First-principles data

wurtzite CdS, (10-10)-oriented surface, film thickness 14.3 Å
functional: SevenNet-l3i5 (machine-learned potential)
surface energy: 0.31 J/m2

CdZnSe<sub>2</sub> (space group P3m1), (11-20)-oriented surface, film thickness 6.3 Å
functional: PBE
surface energy: 0.24 J/m2

Ge3C (space group P-6m2), (11-20) surface, 7.3 Å film
functional: PET-OMat-S (machine-learned potential)
surface energy: 0.01 J/m2

CrB-type CaSi (space group Cmcm), (001)-oriented surface, film thickness 3.9 Å
functional: RPBE
remark: doubtful: it includes the strain energy of another functional's geometry
surface energy: 0.73 J/m2

InAlP<sub>2</sub> (space group P-4m2), (100)-oriented surface, film thickness 6.0 Å
functional: LDA
remark: doubtful: it includes the strain energy of another functional's geometry
surface energy: 0.98 J/m2

alpha-quartz GeO2 (space group P3221), (0001) surface, 9.4 Å film
functional: LDA
surface energy: 1.15 J/m2

NbWCN (space group P3m1), (11-20)-oriented surface, film thickness 4.4 Å
functional: r²SCAN
surface energy: 3.49 J/m2

Si<sub>2</sub>N<sub>2</sub>O (space group Cmc2<sub>1</sub>), (110)-oriented surface, film thickness 4.7 Å
functional: PBE+D4
remark: doubtful: it includes the strain energy of another functional's geometry
surface energy: 2.01 J/m2

Ti<sub>4</sub>HgPbC<sub>2</sub> (space group P-6m2), (11-20)-oriented surface, film thickness 6.3 Å
functional: r²SCAN
remark: doubtful: it includes the strain energy of another functional's geometry
surface energy: 2.06 J/m2

α-Ga2O3 (space group R-3c), (0001) surface, 11.2 Å film
functional: PET-MAD-S 1.6+D3(BJ) (machine-learned potential)
surface energy: 1.45 J/m2

CdSnAs<sub>2</sub> (space group R-3m), (11-20)-oriented surface, film thickness 4.0 Å
functional: PET-OMAD-S (machine-learned potential)
surface energy: 0.39 J/m2

zinc-blende AlP (space group F-43m), (110)-oriented surface, film thickness 15.5 Å
functional: MACE-MPA-0 (machine-learned potential)
surface energy: 0.85 J/m2

PdNi<sub>4</sub> (space group R-3m), (10-11)-oriented surface, film thickness 4.4 Å
functional: PBEsol
surface energy: 2.37 J/m2

HgZn2S2Se (space group Imm2), (100) surface, 7.9 Å film
functional: PET-OMAD-S (machine-learned potential)
surface energy: 0.33 J/m2

GaAl4P5 (space group I-4), (100) surface, 17.3 Å film
functional: MS2
remark: doubtful: it includes the strain energy of another functional's geometry
surface energy: 1.72 J/m2

TiMoC (space group I-4m2), (100) surface, 4.2 Å film
functional: LDA
remark: doubtful: it includes the strain energy of another functional's geometry
surface energy: 2.52 J/m2

InGaNAs (space group P3m1), (11-20)-oriented surface, film thickness 3.7 Å
functional: PET-OMat-S (machine-learned potential)
surface energy: -0.08 J/m2

Pd<sub>5</sub>PtGe<sub>3</sub> (space group Amm2), (010)-oriented surface, film thickness 17.3 Å
functional: vdW-DF-cx
remark: doubtful: it includes the strain energy of another functional's geometry
surface energy: 1.72 J/m2

Mn<sub>3</sub>Ge (space group P6<sub>3</sub>/mmc), (0001)-oriented surface, film thickness 4.1 Å
functional: SevenNet-l3i5 (machine-learned potential)
surface energy: 1.69 J/m2

Ti<sub>2</sub>GaAl (space group Pmmm), (110)-oriented surface, film thickness 6.9 Å
functional: vdW-DF-cx
remark: doubtful: it includes the strain energy of another functional's geometry
surface energy: 1.98 J/m2

NiCu<sub>5</sub> (space group C2/m), (010)-oriented surface, film thickness 7.2 Å
functional: MACE-MPA-0 (machine-learned potential)
surface energy: 1.55 J/m2

WGeSi (space group Cm), (010)-oriented surface, film thickness 4.6 Å
functional: PBEsol
surface energy: 2.11 J/m2

15R-ZnS, (11-20)-oriented surface, film thickness 7.7 Å
functional: PET-MAD-S 1.6 (machine-learned potential)
surface energy: 0.52 J/m2

Ni2MnGa (space group I4/mmm), (100) surface, 3.7 Å film
functional: r²SCAN
remark: doubtful: it includes the strain energy of another functional's geometry
surface energy: 1.83 J/m2

CoNiGeSi (space group Pmn2<sub>1</sub>), (010)-oriented surface, film thickness 15.8 Å
functional: r²SCAN
surface energy: 2.32 J/m2

Li2MnCoAs2 (space group P-4m2), (001) surface, 12.5 Å film
functional: MACE-MPA-0 (machine-learned potential)
surface energy: 0.32 J/m2

Mg6S3Te2Se (space group P31m), (10-10) surface, 19.2 Å film
functional: CHGNet 0.3.0 (machine-learned potential)
surface energy: 0.29 J/m2

Pb<sub>4</sub>SnSe<sub>4</sub>Te (space group R3m), (11-20)-oriented surface, film thickness 6.5 Å
functional: MACE-MPA-0 (machine-learned potential)
surface energy: 0.36 J/m2

CuBi (space group P6<sub>3</sub>/mmc), (11-20)-oriented surface, film thickness 6.5 Å
functional: PBE+D3
surface energy: 0.93 J/m2

SiO<sub>2</sub> (space group I-4), (110)-oriented surface, film thickness 6.3 Å
functional: r²SCAN
remark: doubtful: it includes the strain energy of another functional's geometry
surface energy: 1.79 J/m2
observed: SiO2 (amorphous): mean surface energy = 0.26 J/m² (296 K, total surface energy (enthalpy), heat of solution)

Ga<sub>3</sub>AsSb<sub>2</sub> (space group P3m1), (11-20)-oriented surface, film thickness 6.3 Å
functional: CHGNet 0.3.0 (machine-learned potential)
surface energy: 0.23 J/m2

rutile HfO<sub>2</sub> (space group P4<sub>2</sub>/mnm), (100)-oriented surface, film thickness 9.7 Å
functional: MACE-MPA-0 (machine-learned potential)
surface energy: 1.12 J/m2